DFT results

Compound & Case & Theory & Remark & Result \\
\hline
Rh(CH2CHCH2)(CO)2(ads) → Rh(CH2CHCH)(CO)2(ads) + H(ads) on the Rh(100) surface & - & harmonic transition-state theory on rev-vdW-DF2 & this method missed its lab check on barriers; it probably has a faster way to split & log10 of the forward rate constant in s⁻¹ at 200 °C 10.6; log10 of the forward rate constant in s⁻¹ at 300 °C 11.0; log10 of the forward rate constant in s⁻¹ at 400 °C 11.4; log₁₀(k_−1/s⁻¹), reverse step, per site with θ = 1 for each reacting adsorbate, T = 300 °C 7.4; log10 of the reactive sticking coefficient at 300 °C 0.0 \\
the reaction RuCp2* → Ru(Cp)* + (Cp)* on Ru(10-15) precovered with 11.8 H per nm² & 1.69 nm² cell & harmonic transition-state theory on rev-vdW-DF2 & this method missed its lab check on clean surfaces' barriers; an adsorbate's ring lies on the surface, and has nearly left its metal; may be too fast, as any rise to the separated fragments isn't counted & log10 of the forward rate constant in s⁻¹ at 200 °C 11.7; log10 of the forward rate constant in s⁻¹ at 300 °C 12.0; log10 of the forward rate constant in s⁻¹ at 400 °C 12.2 \\